DFT results

When the bismuth molybdenum oxide BiMoO₃ (space group P2₁/c, No. 14) is calculated with r²SCAN+rVV10, the cell volume per atom is 14.5 Å³ per atom.
When ordered Hg₀.₄Zn₀.₆O (space group P2₁, No. 4) is calculated with r²SCAN+rVV10, the enthalpy of formation is -1.16 eV/atom.
We ran r²SCAN on NaFeB₂O₆ (space group C2/c, No. 15) and found that its bulk modulus B0 is 170 GPa.
We ran r²SCAN on YCuS2 (space group I-42d) and found that its ρ is 3.89 g/cm^3, its E_hull (compound itself excluded from the hull) is 219 meV/atom and its cohesive energy of the solid is 4.87 eV/atom.